| formula | symmetry | case | functional | remark | result |
|---|---|---|---|---|---|
| BeHg₃S₄ | P-43m | - | DFT-PBEsol | - | hole effective mass (harmonic mean over directions) 0.870 m₀; Voigt–Reuss–Hill shear modulus 22.96 GPa; VRH Young's modulus 61.91 GPa; elastic stiffness coefficient c11 86.47 GPa; elastic stiffness coefficient c12 58.86 GPa; elastic stiffness coefficient c44 32.27 GPa |
| MgLaAgSi₂ | I-4m2 | (100)-oriented surface, 4.2 Å slab | DFT-r2SCAN | - | average DOS within approximately ±0.2 eV of the Fermi level 0.409 states/eV per atom |
| InBi3Te4 | I4/mmm | neutral Te vacancy (next to 4 Bi and 2 In), 40-atom cell, from the pure elements | LAK | doubtful: it includes the strain energy of another functional's geometry | ΔEf -0.36 eV |
| Sr₂NiO₃Cl | P4/nmm | (100)-oriented surface, 9.5 Å slab | r²SCAN+rVV10 | doubtful: it includes the strain energy of another functional's geometry | γ_surf 1.10 J m⁻² |
| Ti2FeIn | P4/mmm | - | SevenNet-0 (machine-learned potential) | - | bulk modulus B0 127 GPa |
| CuAg₂Ni₃O₆ | C2/m | - | EV93 | - | net magnetic moment μ 0.25 μB per atom |
| Fe3Pt6MnNi2 | C2/m | - | HLE17 | not the ground state | average DOS within approximately ±0.4 eV of the Fermi level 0.718 states/eV per atom; spin polarization P close to the Fermi level -62.96 %; highest spin magnetic moment among all atomic sites 4.203 μ_B |
| PtNi₄Cu₄ | I4/mmm | (100)-oriented surface, 11.4 Å slab | DFT-r2SCAN | doubtful: a missing or small moment may come from starting with too little spin, or none | average DOS within approximately ±0.2 eV of the Fermi level 1.242 states/eV per atom |
| ordered Cd₀.₇₅Zn₀.₂₅S₀.₂₅Se₀.₇₅ | Pm | neutral missing selenium atom (v_Se) (site 3 of 3), vs. pure elements, 32 atoms/cell | PET-OMAD-S (machine-learned potential) | - | ΔEf 2.09 eV |
| MgZrPtAg | F-43m | hafnium substituting for zirconium (Hf_Zr), 1 out of 8 | DFT-HSE06 | - | average DOS within approximately ±0.4 eV of the Fermi level 0.524 states/eV per atom |
| Cu₂SiS₃ | - | (010) slab, roughly 11 angstroms thick, using the ordered phase's crystallographic axes, outermost sulfur atoms replaced by selenium | DFT-r2SCAN | - | ionization energy 4.48 eV |
| Mn4AuC2As | P-6m2 | - | DFT-PBEsol | - | bulk modulus B0 204 GPa |
| PtSe₂ | R-3m | bismuth substituting for platinum (Bi_Pt), 1 out of 8 | SOGGA11 | doubtful: it includes the strain energy of another functional's geometry | substitution energy 1.05 eV |
| Zr₃InN₂ | P6₃/mmc | carbon substituting for nitrogen (C_N), 1 out of 12 | DFT-r2SCAN | - | unit-cell parameter a 3.277 Å; length of lattice vector c 20.26 Å; mean dopant-site bond length (CN = 6) 2.292 Å; change in cell volume per atom 0.589 % |
| Fe₂Co | I4/mmm | (110)-oriented surface, 5.9 Å slab | DFT-r2SCAN | - | WF 4.89 eV |
| GdGa₂ | P6/mmm | (11-20)-oriented surface, 6.3 Å slab | HSE12s | - | WF 4.26 eV |